## CdZnO2 (P3m1)
r²SCAN results
ν of the strongest IR band: 320 1/cm
intensity of the strongest infrared line: 1083 km/mol
total IR intensity: 2195 km/mol
wavenumber of the highest-lying longitudinal polar phonon: 571 1/cm

## cobalt phosphoselenide (#61)
r²SCAN results
ν of the strongest IR band: 386 1/cm
intensity of the strongest infrared line: 409 km/mol
total IR intensity: 1343 km/mol
wavenumber of the highest-lying longitudinal polar phonon: 461 1/cm

## K3PO4 (Pnma)
r²SCAN results
ν of the strongest IR band: 1009 1/cm
intensity of the strongest infrared line: 755 km/mol
total IR intensity: 3265 km/mol
wavenumber of the highest-lying longitudinal polar phonon: 1071 1/cm

## Sm2OS2 (#14)
r²SCAN results
ν of the strongest IR band: 421 1/cm
intensity of the strongest infrared line: 441 km/mol
total IR intensity: 3404 km/mol
wavenumber of the highest-lying longitudinal polar phonon: 481 1/cm

## triple perovskite Sr3NiTa2O9
r2SCAN+U and HSE06 results
ν of the strongest IR band: 588 1/cm
intensity of the strongest infrared line: 2800 km/mol
total IR intensity: 15963 km/mol
wavenumber of the highest-lying longitudinal polar phonon: 878 1/cm

## strontium yttrium oxide (#63)
r²SCAN results
ν of the strongest IR band: 252 1/cm
intensity of the strongest infrared line: 1825 km/mol
total IR intensity: 5775 km/mol
wavenumber of the highest-lying longitudinal polar phonon: 615 1/cm

## LaScMoO6 (#149)
r²SCAN results
ν of the strongest IR band: 272 1/cm
intensity of the strongest infrared line: 3245 km/mol
total IR intensity: 13109 km/mol
wavenumber of the highest-lying longitudinal polar phonon: 737 1/cm

## MgCd7O8 (#156)
r²SCAN results
ν of the strongest IR band: 367 1/cm
intensity of the strongest infrared line: 3314 km/mol
total IR intensity: 8754 km/mol
wavenumber of the highest-lying longitudinal polar phonon: 532 1/cm